DFT results

When FePO4 (phase not stated) is measured, the formation enthalpy is -1297 kJ/mol. Calculations on FePO4 in Cmcm with DFT (r2SCAN) yield a ΔHf of -2.10 eV atom⁻¹.
With DFT (PBE), we obtain for DyPt3B2 in P6/mmm, #191 a ΔHf of -0.56 eV atom⁻¹.